LiTlIn2I4 (space group P2/m, No. 10)
functional: r²SCAN+rVV10 shifted to the HSE06 gap
refractive index at 589 nm for light polarized along b: 2.75
n(589 nm) at 32° from the a axis: 2.78
index of refraction at 589 nm for light polarized 51° from the c-axis: 2.81

rubidium chlorate (space group R3m, No. 160)
functional: r²SCAN shifted to the HSE06 gap
refractive index extrapolated to infinite wavelength: 1.61
ε_inf: 2.60
refractive index at a wavelength of 589 nm: 1.63
long-wavelength refractive-index anisotropy: 0.161
birefringence Δn at 589 nm: 0.170
Abbe number: 58
observed: refractive index = 1.572 (at 589 nm, in the basal plane)